Computed values

Hf adatom on Cu(111) by PBEsol (remark: the same calculation in r2SCAN+rVV10 missed its lab check on metal adatoms) => E_b of the adatom relative to the free atom (negative = bound) -4.750 eV